- FeNi6 [Immm, orthorhombic]: MS-PBEl net spin moment 1.01 μB per atom
- NaSmTe2 [R-3m, rhombohedral]: HSE06 net spin moment 1.25 μB per atom